Calculated properties

## Ag₂IrMg₆ (P3̄m1, No. 164)
r2SCAN meta-GGA results
V/N: 18 Å3/atom

## Al₂NbPt₈ (C2/m, No. 12)
r2SCAN meta-GGA results
resistivity–mean free path product along the worst axis: 27.5 ×10⁻¹⁶ Ω m²

## CuO₄Os (P2/c, No. 13)
HSE06 hybrid DFT results
calculated minimum direct band gap: 0.09 eV

## CaNi2O(PO4)2 (Pnma)
HSE06 hybrid DFT results
magnitude of the largest Ni magnetic moment within atomic spheres: 1.32 μ_B
magnitude of the largest O magnetic moment within atomic spheres: 0.28 μ_B

## TiNiPdPt (I-4m2)
r2SCAN meta-GGA results
imaginary part of the interband dielectric function at 0.5 eV: 43
imaginary part of the interband dielectric function at 0.75 eV: 29
imaginary part of the interband dielectric function at 1 eV: 25
imaginary part of the interband dielectric function at 1.25 eV: 22
imaginary part of the interband dielectric function at 1.5 eV: 21
imaginary part of the interband dielectric function at 2 eV: 36

## CaMg₆Zn₂ (P4/mmm, No. 123)
r2SCAN meta-GGA results
E_form: -0.1 eV/atom

## F₅H₂NTe (P2₁, No. 4)
r2SCAN+rVV10 results
E_form: -1.5 eV/atom

## Al₂Ba₃MoO₈ (P3̄m1, No. 164)
r2SCAN+U results
average electron effective mass: 5.00 m_0

## Au₃CuIn₃Pd₂ (P6̄2m, No. 189)
r2SCAN meta-GGA results
average Bader volume of Pd: 17.7 Å^3
average Bader volume of Cu: 11.7 Å^3
average Bader volume of Au: 20.3 Å^3
average Bader volume of In: 16.2 Å^3

## K₃N₄O₁₂Rb (R32, No. 155)
r2SCAN shifted to the HSE06 gap results
refractive index n (λ → ∞): 1.48
electronic part of the relative permittivity (ε_el): 2.18
index of refraction at 589 nm: 1.49
long-wavelength birefringence: 0.226
birefringence at 589 nm: 0.243
Abbe number (ν_d): 43

## BaP₂V₂ (I4/mmm, No. 139)
r2SCAN meta-GGA results
logarithmic volume derivative of the magnetic moment: 2.89
bulk modulus B: 72.2 GPa

## FeNi6Cu (P-6m2)
r2SCAN meta-GGA results
free-carrier plasma energy without interband screening: 6.16 eV
LSPR quality factor −ε′/ε″ (λ = 633 nm): 0.51
solar absorptance α_s (opaque): 30 %
luminous transmittance T_lum for a 10 nm thin film: 18 %
width of the photon-energy range with hyperbolic dispersion: 0.00 eV
absorptive part ε_2 of the interband dielectric function averaged from 800 to 2500 nm: 38